Simulation summary

Within PET-OMat-S (machine-learned potential), orthorhombic CdZn3SeTeS2 [Pmm2] is found to have a bulk modulus K of 53 GPa.

SrSnS<sub>2</sub> [P4/mmm] was studied in DFT-HSE06, where its bulk modulus K equals 55 GPa.

Within DFT-PBEsol, ordered GdAs<sub>0.2</sub>Sb<sub>0.8</sub> [I4/mmm] is found to have a bulk modulus K of 64 GPa.

ZnSbSe<sub>2</sub>S [P-1] was studied in rVV10, where its bulk modulus K equals 32 GPa.